Computed values

[r²SCAN+rVV10 with HSE06 band edges] rhombohedral germanium telluride, point defect Crᵢ, dopant-favourable growth limit, μ_Cr − μ_Cr(elemental) = -1.27 eV (remark: a lower state may be missing; the defect may not keep this charge in a larger cell; not checked against measurements): formation energy with Fermi level at valence band top (charge +4) = 2.72 eV, formation energy with Fermi level at valence band top (charge +3) = 2.21 eV
[HSE06 on r²SCAN geometries] amorphous Ga2O3, Ga atom (bonded to 4 O; 3.81 Å from the defect) at an O vacancy holding one H (charge +1; as H on metal; the missing O was bonded to 3 Ga; nearest metals Ga at 1.8 Å, Ga at 1.8 Å, Ga at 2.6 Å, Ga at 3.1 Å and Ga at 3.4 Å) (remark: such values missed their lab check; a learned potential made the glass): quadrupole coupling C_Q of ⁷¹Ga = -14.7 MHz
[r2SCAN] asymmetric 48.9° grain boundary (1 -4 0)/(-10 -2 7) (Σ51) in bcc Nb (remark: not checked against measurements; may depend on the cell's size): grain boundary energy = 1.22 J/m²
[detailed balance with unit sticking on optB88-vdW//rev-vdW-DF2] SiHF₃ on W(110) (remark: the same calculation in rev-vdW-DF2 missed its lab check on binding energies; some starts fell apart, so it may be short-lived): log10 of the desorption rate constant in s⁻¹ (200 °C) = 12.6, log10 of the desorption rate constant in s⁻¹ (300 °C) = 12.9, log10 of the desorption rate constant in s⁻¹ (400 °C) = 13.1